{"compound": "AlS2", "space_group": "P-1", "system": "on the lattice of GaS2", "method": "rev-vdW-DF2", "Hill shear modulus [GPa]": 14.97, "Hill-averaged Young's modulus [GPa]": 36.89, "Poisson's ratio from the Hill-averaged bulk and shear moduli": 0.233}
{"compound": "orthorhombic HfZr₂Ru₄Ge₄", "space_group": "Immm", "method": "PET-OMat-S (machine-learned potential)", "Hill shear modulus [GPa]": 56.98, "Hill-averaged Young's modulus [GPa]": 154.1, "Poisson's ratio from the Hill-averaged bulk and shear moduli": 0.353, "polycrystalline P-wave velocity [km s⁻¹]": 5.127, "transverse sound velocity v_t of the polycrystalline aggregate [km s⁻¹]": 2.446, "Debye temperature derived from elastic moduli [K]": 320.2}
{"compound": "WTa5Ag2", "space_group": "P-4m2", "method": "EAM (force field)", "Hill shear modulus [GPa]": 63.93, "Hill-averaged Young's modulus [GPa]": 173.0, "C11 [GPa]": 349.9, "C12 [GPa]": 130.4, "C13 [GPa]": 122.5, "C33 [GPa]": 318.0}
{"compound": "Ni2Ge2TeSe", "space_group": "P21", "method": "PET-OMat-S (machine-learned potential)", "Hill shear modulus [GPa]": 40.97, "Hill-averaged Young's modulus [GPa]": 107.3, "Poisson's ratio from the Hill-averaged bulk and shear moduli": 0.310, "polycrystalline P-wave velocity [km s⁻¹]": 4.502, "transverse sound velocity v_t of the polycrystalline aggregate [km s⁻¹]": 2.364, "Debye temperature derived from elastic moduli [K]": 302.0}
{"compound": "tetragonal Sc₂Ag₅", "space_group": "I4/mmm", "method": "MACE-MPA-0 (machine-learned potential)", "Hill shear modulus [GPa]": 22.39, "Hill-averaged Young's modulus [GPa]": 60.54, "C11 [GPa]": 80.58, "C12 [GPa]": 72.66, "C13 [GPa]": 59.04, "C33 [GPa]": 75.59}
{"compound": "cubic TiCo₄Pt", "space_group": "F4̄3m", "method": "MACE-MPA-0 (machine-learned potential)", "Hill shear modulus [GPa]": 81.22, "Hill-averaged Young's modulus [GPa]": 215.2, "C11 [GPa]": 302.4, "C12 [GPa]": 156.2, "C44 [GPa]": 87.16, "Poisson's ratio from the Hill-averaged bulk and shear moduli": 0.325}
{"compound": "cubic ordered Sn₀.₅Si₂.₅N₄", "space_group": "F4̄3m", "method": "SevenNet-0+D3(BJ) (machine-learned potential)", "Hill shear modulus [GPa]": 145.3, "Hill-averaged Young's modulus [GPa]": 376.5, "C11 [GPa]": 404.3, "C12 [GPa]": 258.8, "C44 [GPa]": 230.2, "Poisson's ratio from the Hill-averaged bulk and shear moduli": 0.296}
{"compound": "LuGeSi", "space_group": "Cmcm", "system": "on the lattice of YGeSi", "method": "MACE-MPA-0 (machine-learned potential)", "Hill shear modulus [GPa]": 45.36, "Hill-averaged Young's modulus [GPa]": 108.4, "Poisson's ratio from the Hill-averaged bulk and shear moduli": 0.195, "polycrystalline P-wave velocity [km s⁻¹]": 4.043, "transverse sound velocity v_t of the polycrystalline aggregate [km s⁻¹]": 2.490, "Debye temperature derived from elastic moduli [K]": 297.1}